* CsCoAlF6 in Imma, orthorhombic: PBE+U formation enthalpy -3.26 eV atom⁻¹
* Y2Ga3N5 in I4/mmm, tetragonal: MACE-MPA-0 (machine-learned potential) formation enthalpy -0.60 eV atom⁻¹
* Cs2GeF6 in Fm-3m, cubic: DFT (PBEsol) formation enthalpy -2.81 eV atom⁻¹
* ordered InTe0.5Se0.5, sheet: PBEsol+D3(BJ) (remark: doubtful: it includes the strain energy of another functional's geometry) formation enthalpy -0.20 eV atom⁻¹
* CsRbFe4As4 in Cmmm: DFT (PBE) formation enthalpy -0.27 eV atom⁻¹
* VTaSiGe in Pmmm, orthorhombic: PET-OMAD-S (machine-learned potential) formation enthalpy -0.22 eV atom⁻¹
* ordered SnS1.25Se0.75 in Cm, monoclinic, Cm order with 33% unlike pairs: DFT (r2SCAN) (remark: doubtful: it includes the strain energy of another functional's geometry) formation enthalpy -0.45 eV atom⁻¹
* GeScGa3Te7 in P3m1: rev-vdW-DF2 (remark: doubtful: it includes the strain energy of another functional's geometry) formation enthalpy -0.36 eV atom⁻¹
* ordered W0.5Mo0.5Pt in Pm, monoclinic: DFT (r2SCAN) formation enthalpy -0.18 eV atom⁻¹
* CdTiO2Te in P4/mmm, tetragonal: DFT (PBEsol) formation enthalpy -1.46 eV atom⁻¹
* BiSb3Se3Te3 in R3m, rhombohedral: PBE+D3(BJ) formation enthalpy -0.24 eV atom⁻¹
* InFe3Ga2O9 in Cmcm: PBE+U formation enthalpy -1.87 eV atom⁻¹